DFT results

crystal  case  theory  remark  result
few-layer MoSe2 with 4 layers stacked as AbA–CaC–AbA–BcB  stacking listed bottom to top, anions in uppercase  optB86b-vdW  not checked against measurements; sensitive to the choice of valence shells  interlayer binding energy per interface 24.97 meV Å⁻²
InAs (F-43m) with Pb on 3.12% of the In sites (5.6×10²⁰ cm⁻³)  periodic array of neutral dopants, at the undoped r2SCAN+rVV10 lattice, no spin-orbit coupling  r2SCAN  not checked against measurements; the doped cell's gap is inverted; its carriers are neither clearly free nor bound  change in VBM energy due to doping, with the host atom cores as reference -0.016 eV; remaining spectral weight at the top of the valence band 100 %; projection of the VBM state onto Pb 0.6 %; spin splitting at the top of the valence band (E_minority − E_majority) 0.002 eV; host-core-aligned shift of the conduction band minimum (CBM) with doping -0.148 eV; spectral weight retained by the conduction band edge 88 %